Computed values

With diffusion Monte Carlo on cohesion (with LDA's fixed nodes, against r2SCAN+rVV10), we obtain for Be₁₁SiB₂C₄ [P-4m2] a correction by diffusion Monte Carlo to the cohesive energy of -0.42 eV per atom.
With diffusion Monte Carlo on cohesion (with LDA's fixed nodes, against r2SCAN), we obtain for ScLiRb₂F₆ [Fm-3m] a correction by diffusion Monte Carlo to the cohesive energy of 0.02 eV per atom.
Calculations on baddeleyite (ZrO₂) with diffusion Monte Carlo on cohesion (with LDA's fixed nodes, against r2SCAN+rVV10) yield a correction by diffusion Monte Carlo to the cohesive energy of 0.00 eV per atom.
With diffusion Monte Carlo on cohesion (with LDA's fixed nodes, against r2SCAN+rVV10), we obtain for ScNaS₂ [R-3m] a correction by diffusion Monte Carlo to the cohesive energy of -0.25 eV per atom.
Calculations on zircon (ZrSiO₄) with diffusion Monte Carlo on cohesion (with LDA's fixed nodes, against r2SCAN+rVV10) yield a correction by diffusion Monte Carlo to the cohesive energy of -0.14 eV per atom.
With diffusion Monte Carlo on cohesion (with LDA's fixed nodes, against r2SCAN), we obtain for Al₂BaTe₄ [P4/nbm] a correction by diffusion Monte Carlo to the cohesive energy of 0.08 eV per atom.
With diffusion Monte Carlo on cohesion (with LDA's fixed nodes, against r2SCAN+rVV10), we obtain for BeRbCl₃ [C2/m] a correction by diffusion Monte Carlo to the cohesive energy of -0.08 eV per atom.
Calculations on BaTeO₄ [C2/c] with diffusion Monte Carlo on cohesion (with LDA's fixed nodes, against r2SCAN) yield a correction by diffusion Monte Carlo to the cohesive energy of -0.26 eV per atom.
With diffusion Monte Carlo on cohesion (with LDA's fixed nodes, against r2SCAN), we obtain for MgBe5P4 [P2/m] a correction by diffusion Monte Carlo to the cohesive energy of -0.28 eV per atom.
Calculations on ClOF3 [P21/c] with diffusion Monte Carlo on cohesion (with LDA's fixed nodes, against r2SCAN+rVV10) yield a correction by diffusion Monte Carlo to the cohesive energy of -0.37 eV per atom.
With diffusion Monte Carlo on cohesion (with LDA's fixed nodes, against PBE), we obtain for BeBaPH [P3m1] a correction by diffusion Monte Carlo to the cohesive energy of -0.07 eV per atom.
With diffusion Monte Carlo on cohesion (with LDA's fixed nodes, against r2SCAN), we obtain for Na₂ZrP₂O₈ [P-3] a correction by diffusion Monte Carlo to the cohesive energy of -0.03 eV per atom.
With diffusion Monte Carlo on cohesion (with LDA's fixed nodes, against r2SCAN+rVV10), we obtain for 3R-ZrCl₂ a correction by diffusion Monte Carlo to the cohesive energy of -0.04 eV per atom.
With diffusion Monte Carlo on cohesion (with LDA's fixed nodes, against r2SCAN), we obtain for ClO2F3 [Pnma] a correction by diffusion Monte Carlo to the cohesive energy of -0.27 eV per atom.
Calculations on ZrNH [F-43m] with diffusion Monte Carlo on cohesion (with LDA's fixed nodes, against r2SCAN+rVV10) yield a correction by diffusion Monte Carlo to the cohesive energy of 0.04 eV per atom and a lowering of the cohesive energy by diffusion Monte Carlo of -0.04 eV per atom.
Calculations on rhombohedral KIO₃ with diffusion Monte Carlo on cohesion (with LDA's fixed nodes, against r2SCAN) yield a correction by diffusion Monte Carlo to the cohesive energy of -0.11 eV per atom.